1. OsSi$_{3}$Ta$_{4}$ (space group I4/mcm): r²SCAN dω/dP of the highest-frequency Γ-point mode 3.30 cm⁻¹ per GPa, mode Grüneisen parameter of the highest-frequency zone-center phonon 1.65, Raman pressure coefficient ∂ω/∂p (highest-frequency Raman line) 3.30 cm⁻¹ per GPa, γ$_{min}$ for Γ-point modes with ω > 50 cm⁻¹ 1.19, bulk modulus under hydrostatic pressure 239 GPa, frequency of the highest optical mode at q = 0 neglecting LO–TO splitting 477 cm-1
2. LiScO$_{2}$ (lithium scandate) (space group I4$_{1}$/amd): r²SCAN dω/dP of the highest-frequency Γ-point mode 2.68 cm⁻¹ per GPa, mode Grüneisen parameter of the highest-frequency zone-center phonon 0.59, pressure coefficient of the highest-frequency Raman-active mode 2.68 cm⁻¹ per GPa, bulk modulus under hydrostatic pressure 114 GPa, frequency of the highest optical mode at q = 0 neglecting LO–TO splitting 524 cm-1
3. F$_{11}$H$_{4}$O$_{15}$Tm$_{15}$ (space group P3m1): r²SCAN dω/dP of the highest-frequency Γ-point mode 26.28 cm⁻¹ per GPa, mode Grüneisen parameter of the highest-frequency zone-center phonon 3.08, pressure coefficient of the highest-frequency Raman-active mode 26.28 cm⁻¹ per GPa, γ$_{min}$ for Γ-point modes with ω > 50 cm⁻¹ 0.49, bulk modulus under hydrostatic pressure 132 GPa, frequency of the highest optical mode at q = 0 neglecting LO–TO splitting 1128 cm-1
4. La2Mg14Ga3 (space group R-3m): r²SCAN dω/dP of the highest-frequency Γ-point mode 10.09 cm⁻¹ per GPa, mode Grüneisen parameter of the highest-frequency zone-center phonon 1.47, Raman pressure coefficient ∂ω/∂p (highest-frequency Raman line) 9.93 cm⁻¹ per GPa, γ$_{min}$ for Γ-point modes with ω > 50 cm⁻¹ 0.94, bulk modulus under hydrostatic pressure 46 GPa
5. RuC (ruthenium carbide) (space group F$\bar{4}$3m): r²SCAN dω/dP of the highest-frequency Γ-point mode 3.78 cm⁻¹ per GPa, mode Grüneisen parameter of the highest-frequency zone-center phonon 1.79, Raman pressure coefficient ∂ω/∂p (highest-frequency Raman line) 3.78 cm⁻¹ per GPa, γ$_{min}$ for Γ-point modes with ω > 50 cm⁻¹ 1.79, bulk modulus under hydrostatic pressure 275 GPa
6. CrTaO$_{4}$ (chromium tantalate) (space group Cmmm): r²SCAN+U dω/dP of the highest-frequency Γ-point mode 4.71 cm⁻¹ per GPa, mode Grüneisen parameter of the highest-frequency zone-center phonon 1.32, Raman pressure coefficient ∂ω/∂p (highest-frequency Raman line) 4.71 cm⁻¹ per GPa, γ$_{min}$ for Γ-point modes with ω > 50 cm⁻¹ -4.78, bulk modulus under hydrostatic pressure 232 GPa, frequency of the highest optical mode at q = 0 neglecting LO–TO splitting 831 cm-1
7. Ba$_{3}$O$_{9}$Y$_{4}$ (space group R3): r²SCAN dω/dP of the highest-frequency Γ-point mode 7.85 cm⁻¹ per GPa, mode Grüneisen parameter of the highest-frequency zone-center phonon 1.34, pressure coefficient of the highest-frequency Raman-active mode 7.85 cm⁻¹ per GPa, γ$_{min}$ for Γ-point modes with ω > 50 cm⁻¹ 0.52, bulk modulus under hydrostatic pressure 112 GPa, frequency of the highest optical mode at q = 0 neglecting LO–TO splitting 656 cm-1
8. Ge$_{3}$Mo$_{5}$ (space group I4/mcm): r²SCAN dω/dP of the highest-frequency Γ-point mode 2.84 cm⁻¹ per GPa, mode Grüneisen parameter of the highest-frequency zone-center phonon 2.01, Raman pressure coefficient ∂ω/∂p (highest-frequency Raman line) 2.59 cm⁻¹ per GPa, γ$_{min}$ for Γ-point modes with ω > 50 cm⁻¹ 1.28, bulk modulus under hydrostatic pressure 230 GPa, frequency of the highest optical mode at q = 0 neglecting LO–TO splitting 326 cm-1
9. CoGe (cobalt monogermanide) (space group Pnma): r²SCAN dω/dP of the highest-frequency Γ-point mode 3.19 cm⁻¹ per GPa, mode Grüneisen parameter of the highest-frequency zone-center phonon 1.61, Raman pressure coefficient ∂ω/∂p (highest-frequency Raman line) 3.19 cm⁻¹ per GPa, γ$_{min}$ for Γ-point modes with ω > 50 cm⁻¹ 0.51, bulk modulus under hydrostatic pressure 151 GPa, frequency of the highest optical mode at q = 0 neglecting LO–TO splitting 300 cm-1
10. CrGe$_{2}$Hf$_{2}$N$_{8}$Ta (space group P222$_{1}$): r²SCAN dω/dP of the highest-frequency Γ-point mode 5.28 cm⁻¹ per GPa, mode Grüneisen parameter of the highest-frequency zone-center phonon 1.56, Raman pressure coefficient ∂ω/∂p (highest-frequency Raman line) 5.28 cm⁻¹ per GPa, γ$_{min}$ for Γ-point modes with ω > 50 cm⁻¹ 0.41, bulk modulus under hydrostatic pressure 237 GPa, frequency of the highest optical mode at q = 0 neglecting LO–TO splitting 803 cm-1
11. BeIr$_{3}$RuSi$_{2}$ (space group Pnma): r²SCAN dω/dP of the highest-frequency Γ-point mode 2.98 cm⁻¹ per GPa, mode Grüneisen parameter of the highest-frequency zone-center phonon 1.71, Raman pressure coefficient ∂ω/∂p (highest-frequency Raman line) 3.02 cm⁻¹ per GPa, bulk modulus under hydrostatic pressure 264 GPa, frequency of the highest optical mode at q = 0 neglecting LO–TO splitting 461 cm-1, blueshift of the highest-frequency Raman-active mode under 1% linear compression 24.0 cm-1
12. GeRuO4 (space group Cmmm): r²SCAN dω/dP of the highest-frequency Γ-point mode 5.48 cm⁻¹ per GPa, mode Grüneisen parameter of the highest-frequency zone-center phonon 1.75, Raman pressure coefficient ∂ω/∂p (highest-frequency Raman line) 5.48 cm⁻¹ per GPa, γ$_{min}$ for Γ-point modes with ω > 50 cm⁻¹ -4.16, bulk modulus under hydrostatic pressure 259 GPa, frequency of the highest optical mode at q = 0 neglecting LO–TO splitting 812 cm-1